transition-state theory on rev-vdW-DF2//r2SCAN+rVV10 run on amorphous Al2O3 surface with an OH density of 7.2 nm⁻², reaction O-H* + MoF6 → O-MoF5* + HF at a full inhibitor layer of butylphosphonic acid (bound by BuPO3H2 + OH* → PC4H10O3* + H2O; 5.4 per nm²), at a gas pressure of 10 Pa, in a 1.11 nm² simulation cell (remark: not checked against measurements; from a constrained structure, not a true saddle; one patch of a glass that a learned potential made; the final products' energy is unknown; the reference layer relaxed to a lower form; the slab has a lower form; with estimated vibrations) finished: log10 of the site-normalized net reaction rate in s⁻¹ at 250 °C, with competing channels neglected = -51.1, log10 of the site-normalized net reaction rate in s⁻¹ at 400 °C, with competing channels neglected = -40.0, log10 of the site-normalized net reaction rate in s⁻¹ at 550 °C, with competing channels neglected = -32.9
ωB97M-V//ωB97X-D3(BJ) run on gas-phase dissociation RhCp(CO)(N2)⁺ → RhCp(N2) + CO⁺ (remark: not checked against measurements; a ground state's spin is unsure) finished: dissociation energy D_0 = 9.34 eV